GaSc₂Y₂N₅ (R3̄m), In substitutional on Sc, 1/6 substitution | HSE06 hybrid DFT (remark: doubtful: it includes the strain energy of another functional's geometry) | substitution energy 4.78 eV
Ag₅Sr (F4̄3m), neutral Ag vacancy defect (6-fold site), cell size N_atoms = 24 | r2SCAN meta-GGA | density of states within about 0.4 eV of the Fermi level 0.365 states/eV per atom
Cd₂Rb₂SSe₂ (C2/m) | HSE06 hybrid DFT | volume 32.0 Å³ per atom
LaScGa6 (P4/mmm), neutral Sc vacancy, 32-atom cell, from the pure elements | PET-OMat-S (machine-learned potential) | formation energy 2.29 eV